- gaseous Rh(MeCp): ωB97M-V//ωB97X-D3(BJ) (remark: the singlet is spin-contaminated, so the true gap may be twice this) singlet–triplet splitting E(S) − E(T) 26.9 kJ mol⁻¹
- gaseous W(SiH3O)2Cl2: PBE0-D3(BJ)//ωB97X-D3(BJ) (remark: strong spin-orbit coupling is left out) singlet–triplet splitting E(S) − E(T) 12.4 kJ mol⁻¹
- gaseous IrCl3: PBE0-D3(BJ)//ωB97X-D3(BJ) (remark: strong spin-orbit coupling is left out) singlet–triplet splitting E(S) − E(T) 24.4 kJ mol⁻¹
- gaseous MoH2(SiH3)Cp: ωB97M-V//ωB97X-D3(BJ) singlet–triplet splitting E(S) − E(T) 22.1 kJ mol⁻¹
- gaseous NiO(CO)3: ωB97M-V//ωB97X-D3(BJ) (remark: the singlet is spin-contaminated, so the true gap may be twice this; a species has a lower, rearranged form) singlet–triplet splitting E(S) − E(T) 33.1 kJ mol⁻¹
- gaseous Mo(SiH3O)2F2: PW6B95-D3(BJ)//ωB97X-D3(BJ) singlet–triplet splitting E(S) − E(T) 37.1 kJ mol⁻¹
- gaseous Ni(acnac)2, acnac: 4-methylamino-3-penten-2-onato: PBE0-D3(BJ) (remark: a ground state's spin is unsure) relative energy of the singlet state with respect to the triplet 11.5 kJ mol⁻¹
- gaseous MoOI2: PBE0-D3(BJ)//ωB97X-D3(BJ) (remark: the singlet is spin-contaminated, so the true gap may be twice this) singlet–triplet splitting E(S) − E(T) 28.3 kJ mol⁻¹
- gaseous PtOCl2(CO): PW6B95-D3(BJ)//ωB97X-D3(BJ) (remark: the singlet is spin-contaminated, so the true gap may be twice this; strong spin-orbit coupling is left out) singlet–triplet splitting E(S) − E(T) 34.6 kJ mol⁻¹
- gaseous Mo(SiClF2)Cl3: r2SCAN-D4//ωB97X-D3(BJ) (remark: the singlet is spin-contaminated, so the true gap may be twice this) singlet–triplet splitting E(S) − E(T) 37.0 kJ mol⁻¹
- gaseous RhF5: ωB97M-V//ωB97X-D3(BJ) (remark: the singlet is spin-contaminated, so the true gap may be twice this) singlet–triplet splitting E(S) − E(T) 26.6 kJ mol⁻¹
- gaseous WOCl2: PBE0-D3(BJ)//ωB97X-D3(BJ) (remark: the singlet is spin-contaminated, so the true gap may be twice this; strong spin-orbit coupling is left out) singlet–triplet splitting E(S) − E(T) 16.4 kJ mol⁻¹
- gaseous NiH(acac), acac: acetylacetonate: PBE0-D3(BJ)//ωB97X-D3(BJ) (remark: the singlet is spin-contaminated, so the true gap may be twice this) singlet–triplet splitting E(S) − E(T) 30.5 kJ mol⁻¹
- gaseous IrO(acac), acac: acetylacetonate: r2SCAN-D4//ωB97X-D3(BJ) (remark: the singlet is spin-contaminated, so the true gap may be twice this; strong spin-orbit coupling is left out) singlet–triplet splitting E(S) − E(T) 5.3 kJ mol⁻¹
- gaseous RhHCl2: ωB97M-V//PBE0-D3(BJ) (remark: a ground state's spin is unsure) relative energy of the singlet state with respect to the triplet 7.0 kJ mol⁻¹
- gaseous WBr4: PBE0-D3(BJ)//ωB97X-D3(BJ) (remark: the singlet is spin-contaminated, so the true gap may be twice this; strong spin-orbit coupling is left out) singlet–triplet splitting E(S) − E(T) 32.6 kJ mol⁻¹